Q: What does vdW-DF-C09 give for Mo3VS8 [Pmm2]?
A: The N(E) within ~0.4 eV of EF is 0.241 states/eV per atom.